{"formula": "tetragonal Al2Cu4TiHf", "sg": "#123", "xc": "r2SCAN meta-GGA", "magnitude of the Ti quadrupole coupling constant [MHz]": 4.11, "highest nuclear quadrupole resonance frequency of titanium [MHz]": 0.880, "EFG tensor eigenvalue Vzz for Cu [×10²¹ V/m²]": 0.48, "asymmetry parameter of the electric field gradient at Cu": 0.78, "magnitude of the Cu quadrupole coupling constant [MHz]": 2.57, "highest nuclear quadrupole resonance frequency of copper [MHz]": 1.41}
{"formula": "monoclinic Cd2BaCs2S4", "sg": "#12", "xc": "r2SCAN+rVV10", "magnitude of the Ba quadrupole coupling constant [MHz]": 74.3, "highest nuclear quadrupole resonance frequency of barium [MHz]": 37.2, "EFG tensor eigenvalue Vzz for Cd [×10²¹ V/m²]": -7.87, "asymmetry parameter of the electric field gradient at Cd": 0.46}
{"formula": "rhombohedral NiBaSi2", "sg": "#166", "xc": "r2SCAN meta-GGA", "magnitude of the Ni quadrupole coupling constant [MHz]": 4.29, "highest nuclear quadrupole resonance frequency of nickel [MHz]": 2.15, "EFG tensor eigenvalue Vzz for Si [×10²¹ V/m²]": 0.05, "asymmetry parameter of the electric field gradient at Si": 0.00}
{"formula": "monoclinic GaIn2Ni7As2", "sg": "#12", "xc": "r2SCAN meta-GGA", "magnitude of the Ga quadrupole coupling constant [MHz]": 4.55, "highest nuclear quadrupole resonance frequency of gallium [MHz]": 2.28, "EFG tensor eigenvalue Vzz for As [×10²¹ V/m²]": -6.25, "asymmetry parameter of the electric field gradient at As": 0.02, "magnitude of the As quadrupole coupling constant [MHz]": 47.0, "highest nuclear quadrupole resonance frequency of arsenic [MHz]": 23.5}